Q: What does HSE06+BSE give for CaBeF<sub>4</sub> (calcium tetrafluoroberyllate) (#88)?
A: The binding energy of the lowest direct exciton is 1.372 eV, the energy of the lowest bright exciton is 9.118 eV and the refractive index at 589 nm with excitons is 1.478.
When CaBeF4 (I41/amd) is measured, the refractive index is 1.388 (at 589 nm, least principal value).

Task: estimate the HSE06+BSE result for Zr<sub>3</sub>GeO<sub>8</sub> (#121) (-2% biaxial strain in the (110) plane).
Answer: binding energy of the lowest direct exciton 0.434 eV and refractive index at 589 nm with excitons 2.237

Task: estimate the HSE06+BSE result for RbLiSnCl<sub>6</sub> (rubidium lithium tin chloride) (#149) (at 4 GPa).
Answer: binding energy of the lowest direct exciton 1.472 eV, energy of the lowest bright exciton 3.378 eV and refractive index at 589 nm with excitons 1.929

Task: estimate the HSE06+BSE result for BaHfAs2O8 (C2/m).
Answer: binding energy of the lowest direct exciton 1.203 eV, energy of the lowest bright exciton 4.959 eV and refractive index at 589 nm with excitons 1.850

Task: estimate the HSE06+BSE result for SrZn2F6 (C2/m).
Answer: binding energy of the lowest direct exciton 1.755 eV, energy of the lowest bright exciton 5.733 eV and refractive index at 589 nm with excitons 1.509

Q: What does HSE06+BSE give for α-quartz silicon(IV) oxide (#154) (+1% biaxial strain in the (0001) plane)?
A: The binding energy of the lowest direct exciton is 1.248 eV and the refractive index at 589 nm with excitons is 1.631.
In the lab, unstrained SiO2 (quartz, P3121) shows a refractive index of 1.544 (optical frequencies). In the lab, unstrained SiO2 (α-quartz, P3121) shows an exciton binding energy of 0.6 eV (single crystal, approximate, absorption edge minus first exciton peak).

Q: What does HSE06+BSE give for YNbO<sub>4</sub> (yttrium orthoniobate) (#13) (+1.2% uniaxial strain along [100])?
A: The binding energy of the lowest direct exciton is 1.091 eV, the energy of the lowest bright exciton is 4.855 eV and the refractive index at 589 nm with excitons is 2.235.

Q: What does HSE06+BSE give for BaRa<sub>2</sub>PbF<sub>8</sub> (barium radium lead fluoride) (#123)?
A: The binding energy of the lowest direct exciton is 1.474 eV, the energy of the lowest bright exciton is 5.493 eV and the refractive index at 589 nm with excitons is 1.731.